Computed values

[LDA] C4H2N10O7 [Pc], at 3 GPa (remark: doubtful): electron band mass = 4.41 mₑ
[r²SCAN] Sc4As2Se3 [C2/m]: electron band mass = 0.52 mₑ
[r²SCAN] ScAg3As2O8 [C2/m]: electron band mass = 0.38 mₑ
[GLLB-SC] ordered NaSe0.5S0.5 [P6_3mc], +1.6% biaxial strain in the (10-10) plane: electron band mass = 0.48 mₑ
[EV93] AsH4Br [P4/nmm]: electron band mass = 0.70 mₑ
[GGA-PBEsol] post-aragonite CaCO3 [Pmmn] (remark: doubtful): electron band mass = 2.40 mₑ
[r²SCAN] WO3 [P-42_1m], -2.4% uniaxial strain along [001], other dimensions held (remark: doubtful): electron band mass = 0.39 mₑ; vs expt.: unstrained WO3 (P21/c): electron mass 0.9 m_e (298 K, approximate value)
[HSE] GaTlF6 [R-3], +3% biaxial strain in the (0001) plane, other dimensions held: electron band mass = 0.51 mₑ